| compound | space group | system | theory | result |
|---|---|---|---|---|
| SrIrO₃ | P6₃mc | - | DFT (LDA) | density of states within about 0.4 eV of the Fermi energy 0.431 states/eV per atom |
| MgSnN₂ | I-42d | (110)-oriented surface, 3.4 Å thick layer | hybrid DFT (HSE06) | valence band maximum below the vacuum level 6.03 eV |